{"compound": "Li2CaHfF8", "space_group": "I-4", "system": "hole carriers", "method": "r²SCAN + SOC", "remark": "The holes are so heavy that they may hop rather than move in bands, which the calculation assumes", "Seebeck coefficient (1e+18 cm⁻³ doping, 300 K) [μV K⁻¹]": 839, "Seebeck coefficient (1e+19 cm⁻³ doping, 300 K) [μV K⁻¹]": 641, "Seebeck coefficient (1e+20 cm⁻³ doping, 300 K) [μV K⁻¹]": 442, "Seebeck coefficient (1e+21 cm⁻³ doping, 300 K) [μV K⁻¹]": 245}
{"compound": "Ag2MgSnS4", "space_group": "P-42m", "system": "conduction electrons", "method": "HSE06 + SOC", "Seebeck coefficient (1e+18 cm⁻³ doping, 300 K) [μV K⁻¹]": -308, "Seebeck coefficient (1e+19 cm⁻³ doping, 300 K) [μV K⁻¹]": -135, "Seebeck coefficient (1e+20 cm⁻³ doping, 300 K) [μV K⁻¹]": -58}
{"compound": "Y2CH2", "space_group": "P-3m1", "system": "hole carriers", "method": "r²SCAN + SOC", "remark": "The undoped crystal's own electrons and holes change the coefficient by 10 μV/K or more up to 10²⁰ per cm³ at 300 K, up to 10²⁰ at 600 K and up to 10²⁰ at 900 K, and the second set's often at heavier doping and lower temperature too. Those values, of which some even have their sign reversed, hang on the overlap, and on giving electrons and holes the same relaxation time. r2SCAN can close a real gap. HSE06 gives these bands no gap", "Seebeck coefficient (1e+18 cm⁻³ doping, 300 K) [μV K⁻¹]": -27, "Seebeck coefficient (1e+19 cm⁻³ doping, 300 K) [μV K⁻¹]": -27, "Seebeck coefficient (1e+20 cm⁻³ doping, 300 K) [μV K⁻¹]": -22, "Seebeck coefficient (1e+21 cm⁻³ doping, 300 K) [μV K⁻¹]": 5}
{"compound": "LiSbO3", "space_group": "Pnna", "system": "holes", "method": "HSE06 + SOC", "Seebeck coefficient (1e+18 cm⁻³ doping, 300 K) [μV K⁻¹]": 642, "Seebeck coefficient (1e+19 cm⁻³ doping, 300 K) [μV K⁻¹]": 444, "Seebeck coefficient (1e+20 cm⁻³ doping, 300 K) [μV K⁻¹]": 250, "Seebeck coefficient (1e+21 cm⁻³ doping, 300 K) [μV K⁻¹]": 87}
{"compound": "cubic zirconium(IV) nitride", "system": "conduction electrons", "method": "r²SCAN + SOC", "remark": "The undoped crystal's own electrons and holes change the coefficient by 10 μV/K or more up to 10¹⁸ per cm³ at 900 K, and the second set's often at heavier doping and lower temperature too. Those values hang on the gap, and on giving electrons and holes the same relaxation time. r2SCAN usually makes a gap too narrow. HSE06 gives these bands a gap of 1.53 eV", "Seebeck coefficient (1e+18 cm⁻³ doping, 300 K) [μV K⁻¹]": -440, "Seebeck coefficient (1e+19 cm⁻³ doping, 300 K) [μV K⁻¹]": -246, "Seebeck coefficient (1e+20 cm⁻³ doping, 300 K) [μV K⁻¹]": -89, "Seebeck coefficient (1e+21 cm⁻³ doping, 300 K) [μV K⁻¹]": -23}
{"compound": "Zn4TeSe3", "space_group": "R3m", "system": "hole carriers", "method": "HSE06 + SOC", "Seebeck coefficient (1e+18 cm⁻³ doping, 300 K) [μV K⁻¹]": 414, "Seebeck coefficient (1e+19 cm⁻³ doping, 300 K) [μV K⁻¹]": 217, "Seebeck coefficient (1e+20 cm⁻³ doping, 300 K) [μV K⁻¹]": 48}
{"compound": "La4N2Te2Se", "space_group": "C2/m", "system": "conduction electrons", "method": "r²SCAN + SOC", "remark": "The undoped crystal's own electrons and holes change the coefficient by 10 μV/K or more up to 10¹⁸ per cm³ at 900 K, and the second set's often at heavier doping and lower temperature too. Those values hang on the gap, and on giving electrons and holes the same relaxation time. r2SCAN usually makes a gap too narrow. HSE06 gives these bands a gap of 1.21 eV", "Seebeck coefficient (1e+18 cm⁻³ doping, 300 K) [μV K⁻¹]": -573, "Seebeck coefficient (1e+19 cm⁻³ doping, 300 K) [μV K⁻¹]": -375, "Seebeck coefficient (1e+20 cm⁻³ doping, 300 K) [μV K⁻¹]": -184, "Seebeck coefficient (1e+21 cm⁻³ doping, 300 K) [μV K⁻¹]": -35}
{"compound": "monoclinic Cu2SiS3", "system": "conduction electrons", "method": "HSE06 + SOC", "Seebeck coefficient (1e+18 cm⁻³ doping, 300 K) [μV K⁻¹]": -347, "Seebeck coefficient (1e+19 cm⁻³ doping, 300 K) [μV K⁻¹]": -174, "Seebeck coefficient (1e+20 cm⁻³ doping, 300 K) [μV K⁻¹]": -115, "Seebeck coefficient (1e+21 cm⁻³ doping, 300 K) [μV K⁻¹]": -72}